- N on Si's site with added H near the interface of pseudomorphic Si0.5Ge0.5 on Si(001), 3.1 Å on the silicon side of interface no. 1: HSE06 (remark: one site in one model; not checked against measurements) binding energy (positive if bound) relative to interstitial H 6.8 Å into the Si (Fermi level at the VBM of Si0.5Ge0.5) 2.05 eV, binding energy (positive if bound) relative to interstitial H 6.8 Å into the Si (Fermi level at mid-gap of Si0.5Ge0.5) 2.21 eV, binding energy (positive if bound) relative to interstitial H 6.8 Å into the Si (Fermi level at the CBM of Si0.5Ge0.5) 1.48 eV